compound  space group  system  method  lattice constant a [Å]  lattice constant c [Å]  mean distance from the doped site to its 4 nearest neighbours [Å]  change in volume per atom [%]
Bi2O2Se  I4/mmm  F substitutional on O (FO), sublattice concentration 1/10  DFT (PBEsol)  3.893  12.14  2.469  0.861